DFT results

PBEsol on HSE06 geometries predicts that a pair made of a fluorine substitutional on oxygen and a magnesium substitutional on hafnium in ZrHfO₄ (Pc, monoclinic) (polar orthorhombic phase, Hf and Zr in alternate (001) planes, charge 0, spin 1/2, on the O site with 1 Hf and 2 Zr at a mean 2.11 Å, about C1 symmetry, nucleus: Zr with 7 O at 2.01 to 2.27 Å, 2.27 Å from the atom with the most spin) (remark: this charge is never the stable one; the isotropic part is numerically unsure by about 3 MHz; the isotropic part lacks core polarization) has an isotropic ⁹¹Zr hyperfine coupling a of 6.99 MHz.

PBEsol on HSE06 geometries predicts that Y on Al's site next to Zr on Al's site in wurtzite AlN (P63mc) (charge 0, spin 1/2, about Cs symmetry, nucleus: Zr with 5 N at 2.05 to 2.72 Å, part of the defect and with the most spin) (remark: hardly checked against measurements for such a metal; much of the isotropic part may be the PAW potential's error; the isotropic part is numerically unsure by about 3 MHz; the orbital term is left out, and may be large; the isotropic part lacks core polarization) has an isotropic ⁹¹Zr hyperfine coupling a of 43.9 MHz.